Computed values

TlTa2Se4 (P3m1) | vdW-DF-cx | net spin moment: 0.00 μB per atom